First-principles data

DFT-PBE gives HfPbO$_{2}$S [P4/mmm] (under 6 GPa) (remark: doubtful) a hole mass (harmonic mean over directions) of 0.287 m_e.
AM05 predicts that Mo$_{2}$K$_{3}$O$_{7}$I [P6$_{3}$/mmc] (in the unit cell of K$_{3}$Mo$_{2}$O$_{7}$Br) has a hole mass (harmonic mean over directions) of 5.573 m_e.
DFT-PBE gives Mg4ZnO5 [R-3m] (+1.5% biaxial strain in the (10-10) plane) a hole mass (harmonic mean over directions) of 1.245 m_e, an energy relative to the unstrained cell of 4.358 meV/atom and a mean in-plane stress, positive in tension of 4.628 GPa.
DFT (LDA) gives Ge$_{2}$SiN$_{4}$ [I$\bar{4}$2d] (+1% isotropic strain within the (001) plane) (remark: doubtful) a hole mass (harmonic mean over directions) of 1.426 m_e.
RPBE gives Sr$_{4}$Sb$_{2}$O [I4/mmm] (in the unit cell of Ca$_{4}$Sb$_{2}$O) a hole mass (harmonic mean over directions) of 0.259 m_e.
DFT-r2SCAN gives AlScYN$_{3}$ [Imm2] (+2.4% isotropic strain within the (001) plane) a hole mass (harmonic mean over directions) of 0.469 m_e, an energy relative to the unstrained cell of 17.34 meV/atom and a mean in-plane stress, positive in tension of 9.883 GPa.
GLLB-SC predicts that AsB$_{3}$O$_{6}$ [C2] (+1% strain applied along the [001] axis) (remark: doubtful) has a hole mass (harmonic mean over directions) of 4.402 m_e.
PBE+D3(BJ) predicts that P$_{2}$S$_{3}$ [Pnma] has a hole mass (harmonic mean over directions) of 0.594 m_e.
GFN1-xTB (tight binding) gives alpha-Si$_{3}$N$_{4}$ a hole mass (harmonic mean over directions) of 2.416 m_e.
GFN1-xTB (tight binding) predicts that moissanite-6H (SiC) (+1.2% isotropic strain within the (11$\bar{2}$0) plane) has a hole mass (harmonic mean over directions) of 1.032 m_e. As measured, unstrained SiC (6H, P63mc) has a hole mass of 1 m_e (single overall value).
DFT-PBE gives PbHfSr$_{2}$O$_{6}$ [Amm2] (remark: doubtful) a hole mass (harmonic mean over directions) of 1.615 m_e.
DFT (LDA) predicts that ordered In$_{0.75}$Ga$_{0.25}$Se [P3m1] (remark: doubtful: the gap is so narrow that the bands may be inverted) has a hole mass (harmonic mean over directions) of 0.088 m_e.
GLLB-SC gives a sheet of PbO a hole mass (harmonic mean over directions) of 1.971 m_e.
DFT-r2SCAN gives Sn$_{2}$ZrSiO$_{8}$ [P3m1] (in the unit cell of TiSn$_{2}$SiO$_{8}$) a hole mass (harmonic mean over directions) of 3.762 m_e.
DFT-PBE gives ZnS [R3m] a hole mass (harmonic mean over directions) of 0.392 m_e. In experiments on ZnS (phase not stated), the hole mass is 0.58 m_e.
r²SCAN+rVV10 predicts that Ge$_{2}$Sb$_{2}$S$_{5}$ [P$\bar{3}$m1] has a hole mass (harmonic mean over directions) of 0.303 m_e.
DFT-PBE predicts that HgZn3Se4 [P3m1] has a hole mass (harmonic mean over directions) of 0.189 m_e.
DFT-PBE predicts that SnSrSe$_{2}$ [Imma] has a hole mass (harmonic mean over directions) of 0.061 m_e and an energy relative to the R-3m order of -18.61 meV/atom.
DFT-PBEsol gives a 2D slab of CdBr$_{2}$ (in the unit cell of CdCl$_{2}$) a hole mass (harmonic mean over directions) of 0.647 m_e.
DFT-PBEsol gives ZnScInO$_{4}$ [R3m] (+3% [1$\bar{1}$00] uniaxial strain, lateral dimensions fixed) (remark: doubtful) a hole mass (harmonic mean over directions) of 2.157 m_e.
r²SCAN+D3(BJ) predicts that GaB3N2As2 [Imm2] (remark: doubtful) has a hole mass (harmonic mean over directions) of 0.360 m_e.
DFT-r2SCAN predicts that Zr$_{2}$HfBa$_{3}$O$_{9}$ [Cmmm] (remark: doubtful) has a hole mass (harmonic mean over directions) of 1.267 m_e.
DFT-PBEsol predicts that monoclinic In₂GaAlS₅O [Cm] (-3.6% uniaxial strain along [010], other dimensions held) (remark: doubtful) has a hole mass (harmonic mean over directions) of 0.599 m_e.
DFT (LDA) predicts that ordered GaP$_{0.5}$As$_{0.5}$ [Pm] (+1.2% isotropic strain within the (010) plane) has a hole mass (harmonic mean over directions) of 0.135 m_e, an energy relative to the unstrained cell of 3.119 meV/atom and a mean in-plane stress, positive in tension of 2.077 GPa.
DFT-PBEsol gives AlSc$_{2}$N$_{3}$ [P$\bar{3}$m1] (-1.2% strain applied along the [0001] axis) (remark: doubtful: the gap is so narrow that the bands may be inverted) a hole mass (harmonic mean over directions) of 0.425 m_e.
DFT-PBEsol gives AlN (strained +3.6% in shear between [0001] and [11$\bar{2}$0]) a hole mass (harmonic mean over directions) of 0.645 m_e, an energy relative to the unstrained cell of 4.607 meV/atom and a shear stress of 3.904 GPa.
DFT-PBE predicts that LaKO$_{2}$ [R$\bar{3}$m] (remark: doubtful) has a hole mass (harmonic mean over directions) of 1.367 m_e.
DFT-PBEsol predicts that ZrPbO$_{3}$ [Amm2] (-0.8% isotropic strain within the (001) plane) has a hole mass (harmonic mean over directions) of 0.565 m_e, an energy relative to the unstrained cell of 1.673 meV/atom and a mean in-plane stress, positive in tension of -2.128 GPa.
DFT-PBEsol predicts that SnGeSi$_{2}$O$_{8}$ [P3m1] (remark: doubtful) has a hole mass (harmonic mean over directions) of 2.405 m_e.
PBE+D3 predicts that AlIn$_{5}$P$_{6}$ [Cm] (-1% strain applied along the [001] axis) has a hole mass (harmonic mean over directions) of 0.180 m_e.
DFT (LDA) gives AlInCu$_{2}$Te$_{4}$ [I$\bar{4}$] (-1.2% strain applied along the [110] axis) a hole mass (harmonic mean over directions) of 0.118 m_e.
WC gives zinc blende Si$_{0.5}$Sn$_{0.5}$ a hole mass (harmonic mean over directions) of 0.084 m_e.